{"formula": "amorphous InGaZnO4 of low density (5.53 g/cm³)", "case": "In atom (bonded to 4 O; to 5 O without the defect; 2.30 Å from the defect) at an O vacancy holding one H (charge +1; as H on metal; the missing O was bonded to 1 In, 1 Ga and 1 Zn; nearest metals Ga at 1.7 Å, Zn at 2.0 Å, In at 2.3 Å, Ga at 2.8 Å and Ga at 3.3 Å)", "xc": "LAK on r2SCAN geometries", "remark": "such values missed their lab check, which had only other elements; a learned potential made the glass; includes a lasting rearrangement of the glass", "¹¹⁵In C_Q [MHz]": 291}
{"formula": "amorphous SiO2 surface with an OH density of 4.1 nm⁻²", "case": "reaction [C4H9O3P]H* + MoOCl4 → [C4H9O3P]MoOCl3* + HCl at a full inhibitor layer of butylphosphonic acid (bound by BuPO3H2 + OH* → PC4H10O3* + H2O; 3.4 per nm²), 1.45 nm² cell", "xc": "r2SCAN+rVV10", "remark": "an unconfirmed saddle; one patch of a glass that a learned potential made; the slab has a lower form", "Bader charge on the reacting O atom in the transition state [e]": -1.48, "Bader charge on the reacting H atom in the transition state [e]": 0.49, "Bader charge on the reacting Mo atom in the transition state [e]": 2.46, "Bader charge on the reacting Cl atom in the transition state [e]": -0.38}